According to r2SCAN+rVV10 shifted to the HSE06 gap, Ac2Br2Si [No. 164] has a real part of the refractive index at 589 nm with the electric field perpendicular to c of 2.25 and a refractive index n in the crystallographic c direction at λ = 589 nm of 3.10.
According to r2SCAN+U shifted to the HSE06 gap, Br6LiSrU [No. 163] has a real part of the refractive index at 589 nm with the electric field perpendicular to c of 1.87 and a refractive index n in the crystallographic c direction at λ = 589 nm of 1.85.
At the r2SCAN shifted to the HSE06 gap level, K2UHfN4 [P2/m] shows a principal refractive index at 589 nm (axis nearly normal to the ab plane) of 2.23, a refractive index n_b at 589 nm of 2.77 and a n (λ = 589 nm, E at 3° to a) of 2.93.
At the r2SCAN+rVV10 shifted to the HSE06 gap level, K2Na(CO3)(HCO3)·2H2O [No. 62] shows a RI at 589 nm (along a) of 1.53, a refractive index n_b at 589 nm of 1.43 and a refractive index n in the crystallographic c direction at λ = 589 nm of 1.55.
At the r2SCAN+rVV10 shifted to the HSE06 gap level, C8H12Br2O [No. 2] shows a n (λ = 589 nm, E at 13° to a) of 1.66, an index of refraction at 589 nm along a principal axis tilted 42° from b of 1.74 and a n (λ = 589 nm, E at 18° to c) of 1.80.
According to r2SCAN+rVV10 shifted to the HSE06 gap, BaBr6Cs2Li2 [No. 12] has a refractive index n_b at 589 nm of 1.67, a n (λ = 589 nm, E at 30° to a) of 1.67 and a n (λ = 589 nm, E at 56° to c) of 1.69.
According to r2SCAN+U shifted to the HSE06 gap, CrF5Sr [No. 19] has a RI at 589 nm (along a) of 1.53, a refractive index n_b at 589 nm of 1.53 and a refractive index n in the crystallographic c direction at λ = 589 nm of 1.54.
At the r2SCAN+U shifted to the HSE06 gap level, CeCl6KTl2 [No. 14] shows a n (λ = 589 nm, E at 18° to c) of 1.70, a n (λ = 589 nm, E at 15° to a) of 1.72 and a refractive index n_b at 589 nm of 1.72.
According to r2SCAN shifted to the HSE06 gap, AcO5Pu [No. 71] has a RI at 589 nm (along a) of 2.34, a refractive index n_b at 589 nm of 2.24 and a refractive index n in the crystallographic c direction at λ = 589 nm of 2.20.
At the r2SCAN+U shifted to the HSE06 gap level, Ca5Mn3O24Ti5Y3 [No. 1] shows a n (λ = 589 nm, E at 11° to c) of 2.44, an index of refraction at 589 nm along a principal axis tilted 41° from b of 2.50 and a n (λ = 589 nm, E at 41° to a) of 3.10.
According to r2SCAN+rVV10 shifted to the HSE06 gap, EuBr3·6H2O [No. 13] has a n (λ = 589 nm, E at 24° to c) of 1.77, a n (λ = 589 nm, E at 62° to a) of 1.94 and a refractive index n_b at 589 nm of 2.04.
According to r2SCAN+U+rVV10 shifted to the HSE06 gap, Fr3MnO4 [No. 44] has a RI at 589 nm (along a) of 1.90, a refractive index n_b at 589 nm of 1.90 and a refractive index n in the crystallographic c direction at λ = 589 nm of 1.91.
According to r2SCAN+rVV10 shifted to the HSE06 gap, Tl5PuTe4 [C2/m] has a n (λ = 589 nm, E at 42° to c) of 4.31, an index of refraction at 589 nm along a principal axis tilted 22° from b of 4.49 and a n (λ = 589 nm, E at 29° to a) of 4.48.
According to r2SCAN+rVV10 shifted to the HSE06 gap, As2Ge3Te6 [No. 166] has a real part of the refractive index at 589 nm with the electric field perpendicular to c of 4.44 and a refractive index n in the crystallographic c direction at λ = 589 nm of 4.49.
At the r2SCAN+U shifted to the HSE06 gap level, HfMnO8Sb2 [No. 65] shows a RI at 589 nm (along a) of 2.11, a refractive index n_b at 589 nm of 2.05 and a refractive index n in the crystallographic c direction at λ = 589 nm of 2.11.
According to r2SCAN shifted to the HSE06 gap, Co5RbS8 [No. 12] has a refractive index n_b at 589 nm of 4.26, a refractive index n in the crystallographic c direction at λ = 589 nm of 4.71 and a refractive index along a* (λ = 589 nm) of 4.98.
When Mg2MnO2(BO3) (Pbam) is measured, the refractive index is 1.99 (fredrikssonite, at 589 nm, greatest principal value) and the refractive index is 1.82 (fredrikssonite, at 589 nm, least principal value). According to r2SCAN+U shifted to the HSE06 gap, Mg2MnO2(BO3) [Pbam] has a RI at 589 nm (along a) of 1.88, a refractive index n_b at 589 nm of 1.76 and a refractive index n in the crystallographic c direction at λ = 589 nm of 1.96.
According to r2SCAN shifted to the HSE06 gap, Ba3Br2O6Se2 [No. 15] has a n (λ = 589 nm, E at 18° to c) of 1.76, a refractive index n_b at 589 nm of 1.85 and a n (λ = 589 nm, E at 20° to a) of 1.86.
At the r2SCAN+rVV10 shifted to the HSE06 gap level, AgNd3Se7Si [No. 173] shows a real part of the refractive index at 589 nm with the electric field perpendicular to c of 3.06 and a refractive index n in the crystallographic c direction at λ = 589 nm of 2.96.
At the r2SCAN+rVV10 shifted to the HSE06 gap level, C10H11ClN2O2S [P-1] shows a n (λ = 589 nm, E at 16° to a) of 1.58, an index of refraction at 589 nm along a principal axis tilted 35° from b of 1.92 and a n (λ = 589 nm, E at 32° to c) of 2.05.
At the r2SCAN shifted to the HSE06 gap level, O6OsTlU [No. 74] shows a RI at 589 nm (along a) of 4.94, a refractive index n_b at 589 nm of 2.80 and a refractive index n in the crystallographic c direction at λ = 589 nm of 2.88.
At the r2SCAN shifted to the HSE06 gap level, Ba2O16Ti7 [No. 148] shows a real part of the refractive index at 589 nm with the electric field perpendicular to c of 2.44 and a refractive index n in the crystallographic c direction at λ = 589 nm of 2.57.
At the r2SCAN shifted to the HSE06 gap level, BaMgO7Te2 [No. 40] shows a RI at 589 nm (along a) of 1.98, a refractive index n_b at 589 nm of 1.91 and a refractive index n in the crystallographic c direction at λ = 589 nm of 2.01.
According to r2SCAN+U+rVV10 shifted to the HSE06 gap, Br3IV [No. 31] has a RI at 589 nm (along a) of 1.89, a refractive index n_b at 589 nm of 2.45 and a refractive index n in the crystallographic c direction at λ = 589 nm of 2.08.
At the r2SCAN+rVV10 shifted to the HSE06 gap level, Cl6PRb [No. 15] shows a refractive index n_b at 589 nm of 1.87, a n (λ = 589 nm, E at 17° to c) of 1.87 and a n (λ = 589 nm, E at 29° to a) of 1.89.
At the r2SCAN+rVV10 shifted to the HSE06 gap level, AgCa5Cl12 [No. 12] shows a n (λ = 589 nm, E at 32° to c) of 1.71, a n (λ = 589 nm, E at 45° to a) of 1.89 and a refractive index n_b at 589 nm of 2.07.
At the r2SCAN+rVV10 shifted to the HSE06 gap level, CaP2Sr2 [No. 36] shows a RI at 589 nm (along a) of 3.05, a refractive index n_b at 589 nm of 2.86 and a refractive index n in the crystallographic c direction at λ = 589 nm of 2.91.
At the r2SCAN+rVV10 shifted to the HSE06 gap level, C2H3K2O5P [No. 14] shows a n (λ = 589 nm, E at 26° to c) of 1.55, a refractive index n_b at 589 nm of 1.60 and a n (λ = 589 nm, E at 19° to a) of 1.61.
At the r2SCAN shifted to the HSE06 gap level, Y3Ga5TiO14 [P321] shows a real part of the refractive index at 589 nm with the electric field perpendicular to c of 1.92 and a refractive index n in the crystallographic c direction at λ = 589 nm of 1.99.
According to r2SCAN shifted to the HSE06 gap, Tl3BiPa2O9 [P-3m1] has a real part of the refractive index at 589 nm with the electric field perpendicular to c of 2.72 and a refractive index n in the crystallographic c direction at λ = 589 nm of 2.68.
According to r2SCAN shifted to the HSE06 gap, O6RbSbSe [No. 149] has a real part of the refractive index at 589 nm with the electric field perpendicular to c of 1.79 and a refractive index n in the crystallographic c direction at λ = 589 nm of 1.71.
According to r2SCAN+U shifted to the HSE06 gap, AsCdCoHO5 [No. 62] has a RI at 589 nm (along a) of 1.89, a refractive index n_b at 589 nm of 1.90 and a refractive index n in the crystallographic c direction at λ = 589 nm of 1.93.